Calculated properties

Compound & Symmetry & Theory & Result \\
\hline
Mn2C & Pnnm & DFT-r2SCAN & averaged Mn self-IFC 213 N/m; averaged C self-IFC 230 N/m \\
NaSbCl2F4 & P42/m & DFT-r2SCAN & averaged Na self-IFC 41 N/m; averaged Sb self-IFC 634 N/m; averaged Cl self-IFC 100 N/m; averaged F self-IFC 145 N/m \\
Sr$_{2}$NF & R-3m, rhombohedral & DFT-r2SCAN & averaged Sr self-IFC 110 N/m; averaged N self-IFC 105 N/m; averaged F self-IFC 32 N/m \\
Sr$_{2}$Bi$_{2}$O$_{2}$Se$_{3}$ & C2/m, monoclinic & DFT-r2SCAN & averaged Sr self-IFC 88 N/m; averaged Bi self-IFC 152 N/m; averaged O self-IFC 146 N/m; averaged Se self-IFC 63 N/m \\
MgInAlSe$_{4}$ & I-4, tetragonal & r²SCAN+rVV10 & averaged Mg self-IFC 97 N/m; averaged In self-IFC 147 N/m; averaged Al self-IFC 176 N/m; averaged Se self-IFC 125 N/m \\
Y$_{9}$In$_{3}$N$_{2}$ & P-3m1, trigonal & DFT-r2SCAN & averaged Y self-IFC 98 N/m; averaged In self-IFC 67 N/m; averaged N self-IFC 113 N/m \\
BiTiRuO$_{6}$ & P312, trigonal & DFT-r2SCAN & averaged Bi self-IFC 119 N/m; averaged Ti self-IFC 257 N/m; averaged Ru self-IFC 539 N/m; averaged O self-IFC 186 N/m \\
RuP3 & P-1 & DFT-r2SCAN & averaged Ru self-IFC 339 N/m; averaged P self-IFC 256 N/m \\
Sr$_{6}$Mg$_{23}$ & Fm-3m, cubic & DFT-r2SCAN & averaged Sr self-IFC 43 N/m; averaged Mg self-IFC 46 N/m \\
Sc$_{3}$Ga$_{5}$O$_{12}$ & Ia-3d, cubic & DFT-r2SCAN & averaged Sc self-IFC 165 N/m; averaged Ga self-IFC 364 N/m; averaged O self-IFC 237 N/m \\
CaMnTeO$_{6}$ & P312, trigonal & r²SCAN+U & averaged Ca self-IFC 106 N/m; averaged Mn self-IFC 499 N/m; averaged Te self-IFC 744 N/m; averaged O self-IFC 246 N/m \\
Cr$_{3}$MoSe$_{8}$ & Pm, monoclinic & r²SCAN+rVV10 & averaged Cr self-IFC 214 N/m; averaged Mo self-IFC 309 N/m; averaged Se self-IFC 148 N/m \\
In$_{2}$S$_{5}$ & Cc, monoclinic & r²SCAN+rVV10 & averaged In self-IFC 141 N/m; averaged S self-IFC 136 N/m \\
X2 phase Y$_{2}$SiO$_{5}$ & - & DFT-r2SCAN & averaged Y self-IFC 239 N/m; averaged Si self-IFC 744 N/m; averaged O self-IFC 261 N/m \\
AgAlSe2 & P42/m & r²SCAN+rVV10 & averaged Ag self-IFC 72 N/m; averaged Al self-IFC 168 N/m; averaged Se self-IFC 133 N/m \\
alpha-BaCu$_{2}$S$_{2}$ & - & DFT-r2SCAN & averaged Ba self-IFC 86 N/m; averaged Cu self-IFC 46 N/m; averaged S self-IFC 104 N/m \\
Na$_{4}$Ga$_{3}$Si$_{3}$O$_{12}$Cl sodalite & - & DFT-r2SCAN & averaged Na self-IFC 54 N/m; averaged Ga self-IFC 412 N/m; averaged Si self-IFC 748 N/m; averaged O self-IFC 326 N/m; averaged Cl self-IFC 42 N/m \\
Ca$_{4}$TbO(BO$_{3}$)$_{3}$ & Cm, monoclinic & DFT-r2SCAN & averaged Ca self-IFC 142 N/m; averaged Tb self-IFC 228 N/m; averaged B self-IFC 626 N/m; averaged O self-IFC 290 N/m \\
Cu$_{2}$InAlSe$_{4}$ & I-4, tetragonal & DFT-r2SCAN & averaged Cu self-IFC 58 N/m; averaged In self-IFC 138 N/m; averaged Al self-IFC 161 N/m; averaged Se self-IFC 139 N/m \\
Ba$_{3}$Sc$_{2}$H$_{2}$O$_{5}$ & I4/mmm, tetragonal & DFT-r2SCAN & averaged Ba self-IFC 105 N/m; averaged Sc self-IFC 272 N/m; averaged O self-IFC 147 N/m; averaged H self-IFC 27 N/m \\
NbO(AsO$_{4}$) & P4/n, tetragonal & DFT-r2SCAN & averaged Nb self-IFC 557 N/m; averaged As self-IFC 776 N/m; averaged O self-IFC 283 N/m \\
BaCaAg$_{2}$P$_{2}$ & P-3m1, trigonal & DFT-r2SCAN & averaged Ba self-IFC 67 N/m; averaged Ca self-IFC 63 N/m; averaged Ag self-IFC 72 N/m; averaged P self-IFC 92 N/m \\
ZnGeO$_{3}$ & C2/c, monoclinic & DFT-r2SCAN & averaged Zn self-IFC 144 N/m; averaged Ge self-IFC 566 N/m; averaged O self-IFC 258 N/m \\
LaAlTeO$_{6}$ & P-31c, trigonal & DFT-r2SCAN & averaged La self-IFC 156 N/m; averaged Al self-IFC 312 N/m; averaged Te self-IFC 796 N/m; averaged O self-IFC 241 N/m \\
BaPt(SO$_{4}$)$_{2}$ & C2/m, monoclinic & DFT-r2SCAN & averaged Ba self-IFC 81 N/m; averaged Pt self-IFC 398 N/m; averaged S self-IFC 1204 N/m; averaged O self-IFC 368 N/m \\
low cristobalite (SiO$_{2}$) & - & DFT-r2SCAN & averaged Si self-IFC 795 N/m; averaged O self-IFC 420 N/m \\
BaS$_{3}$ & P-42$_{1}$m, tetragonal & r²SCAN+rVV10 & averaged Ba self-IFC 67 N/m; averaged S self-IFC 134 N/m \\
MnVF$_{5}$ & C2/c, monoclinic & r²SCAN+U & averaged Mn self-IFC 150 N/m; averaged V self-IFC 412 N/m; averaged F self-IFC 124 N/m \\
IrO$_{2}$ & Pa-3, cubic & DFT-r2SCAN & averaged Ir self-IFC 616 N/m; averaged O self-IFC 299 N/m \\
güggenite (Cu$_{2}$MgO$_{3}$) & - & DFT-r2SCAN & averaged Cu self-IFC 217 N/m; averaged Mg self-IFC 162 N/m; averaged O self-IFC 181 N/m \\
Ca$_{5}$Sb$_{2}$Te$_{2}$ & Cmce, orthorhombic & r²SCAN+rVV10 & averaged Ca self-IFC 63 N/m; averaged Sb self-IFC 96 N/m; averaged Te self-IFC 58 N/m \\
RbIn(SeO$_{3}$)$_{2}$ & Pnma, orthorhombic & DFT-r2SCAN & averaged Rb self-IFC 31 N/m; averaged In self-IFC 260 N/m; averaged Se self-IFC 565 N/m; averaged O self-IFC 228 N/m \\